Calculated properties

Calculations on a neutral palladium-on-phosphorus antisite defect (Pd_P) in BaPdP (P213, #198) (24-atom supercell) with PBEsol yield a DOS near E_F (about ±0.4 eV) of 0.418 states/eV per atom. Calculations on Co3Ru3Ge2Si (P-62m, #189) with HISS (remark: doubtful: the cell isn't fully relaxed) yield a magnetic moment of 0.95 Bohr magnetons per atom. Calculations on vanadium at the chromium position (site 2 of 2) in TiCrN2 (P-3m1, #164) (on 1 of 12 sublattice sites) with PBEsol (remark: not the ground state; doubtful) yield a DOS near E_F (about ±0.4 eV) of 0.580 states/eV per atom, an electron spin polarization in an energy window around E_F of 28.57 %, a total spin magnetic moment of the cell of 23.51 μB and a maximum local spin moment of 2.110 μB. Calculations on the (10-10) face of MgS (P63mc, #186) (6.9 Å thick film) with PBEsol yield a γ_surf of 0.63 J/m2.